We ran r2SCAN on Ga2Al2BP5 (R3m) (+1.5% biaxial strain in the (10-10) plane, other dimensions held) (remark: doubtful) and found that its low-frequency dielectric constant is 10.7.
When LaNi$_2$In$_2$B (P4/mmm) is calculated with SOGGA, the density of states within about 0.2 eV of the Fermi energy is 0.657 states/eV per atom.